Within HSE, ThVO3N (C2/m) is found to have a theoretical band gap of 3.7 eV. HgTa4O11 (C2/c) was studied in r2SCANh, where its theoretical least direct gap equals 4.37 eV, its theoretical band gap with spin-orbit coupling equals 4.31 eV, its density equals 9.31 g/cm³ and its energy above competing phases equals 2 meV/atom. MnInAsO5 (P4/nmm) was studied in r2SCAN+U+rVV10, where its magnetic moment equals 0.0 μB per atom. Within r2SCAN+rVV10, CsMnAs (P4/nmm) is found to have a shear modulus of 19 GPa and a Young's modulus of 46 GPa. Within HSE06+D3, TiW2O7 (P-1) is found to have a volume of 11 Å³ per atom. Within r²SCAN, LaVMn2 (P2/c) is found to have a formation energy of -0.1 eV per atom. MoTcO5 (C2/c) was studied in HSE, where its theoretical least direct gap equals 1.48 eV. FeNi6B3 (P63mc) (double counting: fixed, bands: r2scan, kelvin: 600) was studied in r2SCAN+DMFT at 600 K with a fixed double counting, paramagnetic, where its paramagnet's gap by DMFT equals 0.0 eV, its paramagnet's largest lasting local moment along one axis by DMFT equals 1.13 μB and its largest instantaneous local moment along one axis by DMFT equals 1.98 μB. Within r²SCAN, MgMn2NiAs2 (P-4m2) is found to have a magnetic moment of 0.0 μB per atom. ZnAl2TaS6 (Imma) was studied in r2SCAN+rVV10, where its theoretical least direct gap equals 0.48 eV. Sc6CdGaC2 (Fm-3m) was studied in linear response in r2SCAN, where its electron-phonon coupling λ in r2SCAN equals 0.37. Within r²SCAN, MnFe3PtB4 (P42mc) is found to have a density of 9.30 g/cm³, an energy above competing phases of 52 meV/atom, a cohesive energy of 5.59 eV/atom and a states at Fermi level of 0.47 per eV per atom.